Calculated properties

the gas-phase dissociative ionization e⁻ + IrCp(C2Me2)(CO) → IrCp(CO) + MeC≡CMe⁺ + 2 e⁻, C2Me2: 2-butyne by ωB97M-V//ωB97X-D3(BJ) (remark: not checked against measurements; a ground state's spin is unsure) → 0 K thermochemical limit for the reaction 11.69 eV
Hf on Ta's site in amorphous Ta2N, mean over sites by PBEsol on r2SCAN geometries (remark: not checked against measurements; a learned potential made the glass) → site-substitution energy against elemental bulk Hf and Ta -0.53 eV
gas-phase reaction Fe(acac)3 + HF → FeF(acac)2 + Hacac, acac: acetylacetonato by ωB97M-V//PBE0-D3(BJ) (remark: not checked against measurements; a ground state's spin is unsure) → reaction enthalpy ΔH_r at T = 298 K 11.7 kJ/mol, Δ_rG (298 K, 1 bar) -7 kJ/mol, Δ_rG (500 K, 1 bar) -21 kJ/mol, Δ_rG (700 K, 1 bar) -34 kJ/mol
Ca-Ti co-doped wurtzite GaN with 16.7% Ca and 16.7% Ti on the cation sites, 0 GPa, Ga32Ca8Ti8N48 quasirandom supercell, single configuration by LDA (remark: the same calculation in r2SCAN+rVV10 missed its lab check) → electronic dielectric constant in the basal plane 6.51, ion-clamped dielectric constant parallel to c 6.69
a Ga dangling bond (backed by three As) near the interface of Al2O3 on In0.5Ga0.5As(110), 1.1 Å into the In0.5Ga0.5As from interface 1, the upper (110) face of In0.5Ga0.5As against Al2O3 by HSE06 (remark: one site in one model; one charge is only metastable; this method failed its lab check on Si and SiC) → optical (vertical) defect level for charge 0 → +1, referenced to the valence band edge of In0.5Ga0.5As 0.30 eV, Franck-Condon shift in the final state of the 0 → +1 charge transition 0.72 eV, mass-weighted displacement ΔQ between charge states +1 and 0 6.4 amu^½ Å
a-HfO2 with 6.7 F/nm², etch step *HfF5 + *O + HF(g) + HF(g) → *HfF5-F + *O-H + HF(g) (HF splitting its H-F bond over HfF5 and O, with a second HF as the proton's relay), at a site where one Hf atom starts bonded to F at 1.89, F at 2.06, F at 2.09, F at 2.15, F at 2.16, O at 1.96 Å, 1.19 nm² cell by RPBE//r2SCAN+rVV10 (remark: not checked against measurements; one patch of a glass that a learned potential made; one site of one small amorphous model; the surface is metastable, as it has a lower form) → total co-adsorption energy of the two molecules in the initial state, negative for binding -0.56 eV, net reaction energy including product desorption, relative to the separated reactants -0.18 eV, ΔE_rxn (separated reactants → separated products, most favourable site found) -0.21 eV, energy of the adsorbed products relative to the separated reactants, before desorption -0.77 eV
Pca2₁ ZrO2 with 6.25% Sc on cation sites, compensated by vacancies on 1.56% of O sites, (111) film, 0% biaxial strain, Zr30Sc2O63 SQS cell, homogeneous polarization switching with polar and spacer layers interchanged by HSE06 on r2SCAN+rVV10 geometries (remark: not checked against measurements) → barrier height for polarization switching 34.5 meV per formula unit
gaseous AlF3(py), name: trifluoro(pyridine)aluminium by binary-encounter-Bethe (BEB) theory on Hartree-Fock orbitals with an ωB97M-V threshold (remark: not checked against measurements) → k_ion (Maxwellian electrons, k_BT = 2 eV) 1.2e-16 m³/s, k_ion (Maxwellian electrons, k_BT = 3 eV) 1.3e-15 m³/s, k_ion (Maxwellian electrons, k_BT = 5 eV) 1.1e-14 m³/s, k_ion (Maxwellian electrons, k_BT = 10 eV) 7.5e-14 m³/s
hydroxylated α-Al2O3(0001), with 15.3 bridging OH per nm², after adsorbing 2.9 HF per nm², removal of one surface atom as H2O(g), 1.37 nm² cell by HSE06//r2SCAN+rVV10 (remark: not checked against measurements; a rebuilt layer, which a real surface needn't reach; an upper bound) → removal energy at the easiest site found, with any ligands taken from the surface 0.50 eV
amorphous TiO2 surface with an OH density of 4.1 nm⁻², reaction Ru(C6H6)(chd) → Ru(C6H6)* + chd (Ru(C6H6)(chd) = (benzene)(1,3-cyclohexadiene)ruthenium), 1.46 nm² periodic slab, gas held at 10 Pa by transition-state theory on r2SCAN+rVV10 (remark: this method missed its lab check on sticking probabilities; a higher saddle may lie on the way; a lower path may exist; an upper limit; its electronic state is in doubt; one patch of a glass that a learned potential made; with estimated vibrations) → log10 of the prefactor of the reaction from the adsorbed state in s⁻¹ at 250 °C 11.8, decadic logarithm of the rate coefficient in s⁻¹ for reaction out of the adsorbed state at 250 °C 1.3
initially bare AlN(10-10), after replacing 4.3 N per nm² by 3 Cl each, removal of one surface atom as AlCl3(g), 0.93 nm² cell by RPBE//r2SCAN+rVV10 (remark: not checked against measurements; a rebuilt layer, which a real surface needn't reach; an upper bound) → removal energy at the easiest site found, with any ligands taken from the surface -0.08 eV
F-terminated β-Ga2O3(010) (11.6 F/nm²), reaction Ga(hfac)* + 2 F* → Ga vacancy + GaF2(hfac)(g) at a top Ga atom (originally bonded to 3 F and 2 O), A = 1.37 nm² per surface cell by ωB97M-V//r2SCAN+rVV10 (remark: not checked against measurements; a state may be metastable; the surface is metastable, as it has a lower form) → E_des of the etch product 4.80 eV
short-circuited Ta(111)/wurtzite Al0.67Sc0.33N(0001)/Ta(111) capacitor, 8 cation planes thick, ordered alloy with zigzag chains of the rarer cation, bcc Ta strained to fit the film, single domain by RPBE on r2SCAN+rVV10 geometries (remark: the same calculation in r2SCAN+rVV10 missed its lab check; the electrode is strained by up to 5.3%; an electrode reconstructed; an interface reacted; includes any change in the interface's bonding) → change in electron Schottky barrier height on polarization reversal (P away from minus toward the electrode) 0.44 eV
amorphous InGaZnO4 with a low mass density of 5.53 g cm⁻³, In atom (neighbours O at 2.05, 2.07, 2.18, 2.19 and 2.23 Å; nearest metal In at 3.14 Å; 2.35 Å from the defect) at an O vacancy (charge +2; the missing O was bonded to 3 In; nearest metals In at 2.3 Å, In at 2.4 Å, In at 3.0 Å, Ga at 3.5 Å and In at 3.6 Å) by r2SCAN ΔSCF (remark: not checked against measurements; a learned potential made the glass; includes a lasting rearrangement of the glass; without the cell's charged background, about 0.2 eV higher per unit of positive charge) → In 3d binding energy relative to the average for indium in the defect-free film 0.12 eV
tetragonal (P42/nmc) ZrO2 with Gd on 12.5% of the cation sites, Ti on 6.25% of the cation sites and compensating vacancies on 3.12% of the O sites, stress-free, one quasi-random Zr26Gd4Ti2O62 cell by r2SCAN+rVV10 → effective coordination number of Gd 7.8, average first-shell bond length of Gd 2.358 angstrom, effective coordination number of Zr 6.8, average first-shell bond length of Zr 2.157 angstrom, effective coordination number of Ti 4.7, average first-shell bond length of Ti 1.919 angstrom
a-InGaZnO (In:Ga:Zn = 2:2:1), O atom (neighbours Ga at 1.87 Å (which has 4 O), Ga at 1.95 Å (5 O), In at 2.16 Å (5 O), Zn at 2.24 Å (6 O)), undefected host, quenched structure no. 3, broadening width 1 eV, energies corrected to reproduce the experimental peak in ZnO by r2SCAN with a full core hole (remark: not checked against measurements; a learned potential made the glass) → O K-edge absorption intensity at the top of peak 1 of 3 (as a cross section) 1.25 Mb, O K-edge XAS peak cross-section (peak 2 of 3) 0.81 Mb, maximum cross-section of the 3rd of 3 peaks in the O K-edge absorption spectrum 0.38 Mb
carbon(111) slab in Fd-3m, 18.5 Å thick slab, cleaved between atomic layers 1.54 Å apart, reconstructed in a 2.52 × 4.36 Å surface cell, C atom 0.70 Å below the topmost atom by r²SCAN → Bader effective charge Q 0.03 e, nearest-neighbor C-C distance 1.542 angstrom, site-resolved magnetic moment 0.01 μB
180° ferroelectric domain wall lying in the (21-30) plane of wurtzite ZnO, IDB*, kink density 1 per 2.5 cells, wall displacement via kink migration, ε_xx = ε_yy = -3% with z along the polar axis by r2SCAN+rVV10 (remark: not checked against measurements; small changes of the gap are unreliable) → calculated VBM–CBM gap (of a single domain, on the supercell's k-mesh) 1.17 eV, calculated VBM–CBM gap (with the walls, on the supercell's k-mesh) 1.16 eV, valence-band edge shift with respect to the single domain 0.05 eV, CBO relative to a single domain 0.04 eV
dissociative electron attachment to gas-phase TaH2Cl3 yielding H⁻ and TaHCl3 by PBE0-D3(BJ)//ωB97X-D3(BJ) (remark: not checked against measurements) → 0 K thermochemical limit for the reaction 1.91 eV
loss of one F atom from adsorbed SiF3I to the surface, forming SiF2I* and F*, on Si-terminated MoSi2(112) in the tetragonal phase by RPBE//rev-vdW-DF2 (remark: only an estimate, as no saddle converged; the reactant is unbound in this method, so this means little) → transition-state energy relative to the adsorbed reactant 0.96 eV
diamond cubic elemental silicon in Fd-3m, Ge_i defect, spin magnetic moments of 0 and 1 μB in charge states 0 and -1, respectively by DD-r2SCAN (remark: such barriers missed their lab check, and real ones can be far lower) → Marcus barrier height for electron trapping at the defect with charge 0 0.00 eV
clean Cu(111), inhibitor layer of aniline (bound by aniline → C6H6N* + ½ H2), slab cell with a surface area of 1.48 nm² by r2SCAN+rVV10 (remark: this method missed its lab check on layers' densities and losses) → mean reaction energy of the molecules added between 0 and 0.7 per nm² -0.46 eV, mean reaction energy of the molecules added between 0.7 and 1.3 per nm² -0.41 eV, mean reaction energy of the molecules added between 1.3 and 2 per nm² -0.35 eV, mean reaction energy of the molecules added between 2 and 2.7 per nm² -0.47 eV, mean reaction energy of the molecules added between 2.7 and 3.4 per nm² -0.28 eV, mean reaction energy of the molecules added between 3.4 and 4 per nm² -0.49 eV
substitutional Cl on the O site in amorphous In-Ga-O (In:Ga = 3:1) by HSE06 (remark: a learned potential made the glass; not checked against measurements; some sites trap no further electrons; some of its traps are shallow in r2SCAN, and may ionise in a larger cell) → site-to-site standard deviation of the +1/-1 thermodynamic transition level 0.41 eV
an isolated pair of neutral Cu and Ba atoms, lowest electronic state found, the interaction energy over the bare nuclei's repulsion by scalar-relativistic r2SCAN (remark: not checked against measurements) → screening function of the repulsive pair potential at 0.7 Å 0.0221, screening function of the repulsive pair potential at 0.8 Å 0.0150, screening function of the repulsive pair potential at 0.9 Å 0.0101, screening function of the repulsive pair potential at 1 Å 0.00678, screening function of the repulsive pair potential at 1.1 Å 0.00464, screening function of the repulsive pair potential at 1.2 Å 0.00322